1. amorphous InGaZnO4 of low density (5.24 g/cm³), O atom (bonded to 1 In, 2 Ga and 1 Zn; 3.48 Å from the defect) at an O vacancy holding one H (charge +1; as H on metal; the missing O was bonded to 2 In and 1 Ga; nearest metals In at 2.0 Å, Ga at 2.0 Å, In at 2.1 Å, Ga at 3.0 Å and In at 3.5 Å): LAK on r2SCAN geometries (remark: such values missed their lab check; a learned potential made the glass) electric quadrupole coupling constant C_Q of the O-17 nucleus 2.54 MHz
2. amorphous In-Ga-Zn oxide (In:Ga:Zn = 5:1:6), O atom (bonded to 2 In and 2 Zn; to 2 In and 3 Zn without the defect; 2.82 Å from the defect) at an O vacancy (charge +2; the missing O was bonded to 2 In and 2 Zn; nearest metals Zn at 1.9 Å, In at 2.2 Å, In at 2.3 Å, Zn at 2.6 Å and Ga at 3.2 Å): LAK on r2SCAN geometries (remark: such values missed their lab check; a learned potential made the glass) electric quadrupole coupling constant C_Q of the O-17 nucleus 1.74 MHz
3. amorphous In-Ga-Zn-O (In:Ga:Zn = 2:1:1), O atom (bonded to 2 In, 1 Ga and 1 Zn at 1.85 to 2.41 Å), quenched structure 3, no defects: r2SCAN with semicore states (remark: such values missed their lab check; a learned potential made the glass) electric quadrupole coupling constant C_Q of the O-17 nucleus -3.00 MHz